{"formula": "a-Al32.6Zr8.7O44.1N14.7", "xc": "r2SCAN+rVV10", "remark": "a learned potential made the glass", "density [g/cm³]": 3.825, "Young's modulus [GPa]": 177, "mean coordination of the cations": 4.81, "mean bond length [Å]": 1.924, "formation energy [eV/atom]": -2.80}
{"formula": "amorphous lanthanum zirconium oxide (La0.59Zr0.41O1.705)", "xc": "r2SCAN+rVV10", "remark": "a learned potential made the glass", "density [g/cm³]": 5.931, "Young's modulus [GPa]": 102, "mean coordination of the cations": 6.53, "mean bond length [Å]": 2.342, "formation energy [eV/atom]": -3.72}
{"formula": "a-Ge-S-As-Se (25 at.% S, 22 at.% As and 16 at.% Se, balance Ge)", "xc": "r2SCAN+rVV10", "remark": "a learned potential made the glass", "density [g/cm³]": 4.132, "Young's modulus [GPa]": 32.6, "mean coordination": 2.95, "mean bond length [Å]": 2.388, "formation energy [eV/atom]": -0.109}
{"formula": "amorphous Hf82Sr18 oxide", "xc": "r2SCAN+rVV10", "remark": "a learned potential made the glass", "density [g/cm³]": 8.466, "Young's modulus [GPa]": 125, "mean coordination of the cations": 6.40, "mean bond length [Å]": 2.196, "formation energy [eV/atom]": -3.69}